Computed values

formula; symmetry; system; method; theoretical band gap [eV]
BiIn₂SbTe₆; Cm, No. 8; applied [100]–[010] shear of +6.75%; HSE06+D3(BJ); 0.0